- α-cristobalite SiO2(101) with 4.9 single silanols per nm², band of the Si-O stretch of OH bonded to Si (the higher in wavenumber of 2 such; one mode per cell) at the reacting site after the step Zn-O-H* + Hf(NMe2)4 → Zn-O-Hf(NMe2)3* + HNMe2 (earlier: ZnMe2 binds at O-H and loses Me as CH4, then H2O replaces the grafted group's Me with OH, releasing CH4), 1.6 nm² cell: r2SCAN+rVV10 (remark: not checked against measurements; the product may have lower forms) out-of-plane IR intensity per cell 76 km/mol
- a-HfO2 with F coverage of 6.7 nm⁻², O atom (bonded to C, and to Hf of the surface; accepting an H bond from O) of intact adsorbed acetylacetone (enol), θ = 0.84 nm⁻²: PBEsol ΔSCF on r2SCAN+rVV10 geometries (remark: not checked against measurements; one small patch, and a learned potential made the glass; the surface is metastable, as it has a lower form) ΔBE(O 1s) relative to gas-phase acacH (O bonded to C) 1.08 eV
- inward F diffusion at the δ-Ni2Si(100) surface with Ni termination, lattice setting b < a < c, most weakly held atom of the F overlayer at 9.6 × 10¹⁴ atoms/cm² (5 per cell), the remaining atoms left on the surface, initial state the most stable surface site, final state the most stable site at depth ≤ 2.15 Å: RPBE + harmonic transition-state theory on rescaled rev-vdW-DF2 geometries and vibrations (remark: not checked against measurements; the layer reconstructs the surface, and other reconstructions may be lower; metastable, as a structure with another adatom moved lies lower; the saddle leads to a state with another adatom moved) log₁₀ rate constant (s⁻¹) at 200 °C -16.6, log₁₀ rate constant (s⁻¹) at 300 °C -11.4, log₁₀ rate constant (s⁻¹) at 400 °C -7.8
- B on Si's site with added H near the interface of SiO2 on Si(001) (model 2), 2.8 Å into the Si from interface 1: hybrid DFT (HSE06) (remark: one site in one model) net spin moment, q = 0 0.00 μ_B
- single HfSe2 sheet placed on a single polar sheet of CuBiP2Se6, HfSe2(√3×√3)/polar layer(1×1), interlayer twist 30°, polar layer strained to commensurability, its Cu-free face at the interface, its dipole away from the interface: optB86b-vdW (remark: not checked against measurements) E_VBM(HfSe2) − E_VBM(polar layer) 0.301 eV, valence-band maximum (VBM) energy of HfSe2 aligned to the vacuum beneath the polar layer -5.219 eV, conduction band offset ΔE_c (HfSe2 minus polar layer) -0.481 eV, E_C of HfSe2 relative to E_vac on the polar-layer side of the stack -4.703 eV
- zircon (ZrSiO4), Al_Si, spin state with total moment 1 μB for defect charge 0 and 0 μB for defect charge -1: DFT (r2SCAN) (remark: the same atoms are lower as another defect) configuration-coordinate difference ΔQ between the q = 0 and q = -1 equilibrium geometries 0.70 amu^½ Å, max. atomic displacement, 0/-1 0.03 Å
- gas-phase ion-pair formation e⁻ + Ru(NH2)(hfac)(CO)2 → Ru(NH2)(CO)2⁺ + hfac⁻ + e⁻, hfac: hexafluoroacetylacetonato: ωB97M-V//ωB97X-D3(BJ) (remark: not checked against measurements; a ground state's spin is unsure) thermochemical onset at 0 K 7.42 eV
- gaseous TeCl(OiPr), name: chloro(isopropoxo)tellurium: G0W0@ωB97X-D3(BJ)//ωB97X-D3(BJ) ionization energy of occupied level 1, counted from the highest, degenerate levels grouped 8.3 eV
- reaction 1/2 Al(CH3)3(g) + NiCl2(g) → Ni(s) + 1/2 Al(CH3)Cl2(g) + CH3Cl(g): ωB97M(2) with measured sublimation enthalpies (remark: the same calculation in ωB97M-V missed its lab check) reaction enthalpy at 298 K -1.85 eV
- aqueous-phase reaction between HF and SiF3(OGa(OH)2(H2O)) producing SiF4 and Ga(OH)3(H2O), un-ionized molecules at 1 M in pure water, without explicit solvation: ωB97M-V/SMD//B3LYP-D4 (remark: checked against only a few measurements; the continuum hydrates HF too weakly) change in Gibbs energy on reaction at 25 °C 9.2 kJ/mol, electronic energy of reaction 22.5 kJ/mol
- gaseous PdF(acac)⁻, doublet, anion of: (acetylacetonato)fluoropalladium: ωB97X-D3(BJ) charge on the Pd atom from Hirshfeld population analysis (HPA) 0.37 e, charge on the F atom from Hirshfeld population analysis (HPA) -0.63 e, Hirshfeld charge on the acac ligand -0.74 e, Hirshfeld N_α − N_β for the Pd atom 0.87, Hirshfeld N_α − N_β for the F atom 0.04, net Hirshfeld spin on the acetylacetonate (acac) ligand 0.09
- loss of one Cl atom from adsorbed MoO2Cl2 to the Mo(110) surface, leaving MoO2Cl* and Cl*, at an oxygen precoverage of 10.7 atoms per nm², lateral cell area: 1.12 nm²: harmonic transition-state theory on rev-vdW-DF2 (remark: this method missed its lab check on clean surfaces' barriers; the layer rearranges into a higher form than its reference, and a lower one may exist; an adsorbed state may be short-lived; it may split as it lands; the layer has a lower arrangement that the search missed; the saddle has no imaginary mode on a rigid slab; DFT didn't follow the whole path; may be too fast, as any rise to the separated fragments isn't counted) log10 of the forward rate constant in s⁻¹ at 200 °C 11.3, log10 of the forward rate constant in s⁻¹ at 300 °C 11.5, log10 of the forward rate constant in s⁻¹ at 400 °C 11.6
- amorphous Ga2O3, O atom (bonded to 3 Ga; 2.75 Å from the defect) at an O vacancy (charge 0; the missing O was bonded to 3 Ga; nearest metals Ga at 1.4 Å, Ga at 1.7 Å, Ga at 2.5 Å, Ga at 3.3 Å and Ga at 3.4 Å): DFT (r2SCAN) (remark: not checked against measurements; a learned potential made the glass; with the core hole its sign may differ) initial-state contribution to the O 1s binding energy shift from the average over O atoms in the defect-free film 0.15 eV, defect-induced initial-state shift in the O 1s binding energy of the same atom -0.19 eV
- In-Ga-Zn oxide (amorphous, 2:3:1 metal atomic ratio), O atom (bonded to 2 In and 1 Ga; 2.98 Å from the defect) at interstitial H (charge -1; as a hydroxyl; nearest metals In at 2.6 Å, In at 2.7 Å, In at 2.7 Å, In at 2.8 Å and In at 2.9 Å): LAK on r2SCAN geometries (remark: such values missed their lab check; a learned potential made the glass; it may ionize in a larger cell; metals trap two of the electrons, and in HSE06 such forms are almost never as stable as charge +1; includes a lasting rearrangement of the glass) ¹⁷O NMR quadrupolar coupling parameter C_Q 3.96 MHz
- aluminum fluoride, recoil event initiated on the aluminum sublattice, α-AlF3, 6 F neighbours, 176-atom supercell at 0 K, PKA direction ≈3° from [11-20], 38° from the closest bond direction, impact parameter 0.2 Å with the Al atom 4.8 Å ahead, single trajectory at E_PKA = 61.6 eV: DFT (r2SCAN) (remark: not checked against measurements) E_stored (relaxed defect configuration) 11.06 eV
- Ag(111) (clean), band of the rock of CH3 bonded to Si (the highest in wavenumber of 3 such; 3 modes per cell) at the reacting site after the step SiMe3(NMe2) → SiMe3* + NMe2*, A_cell = 1.2 nm²: r2SCAN+rVV10 (remark: such values missed their lab check in r2SCAN+rVV10; the product may have lower forms) harmonic freq. (intensity-weighted avg.) 829 cm-1, ν̃_harm with H replaced by ²H 671 cm-1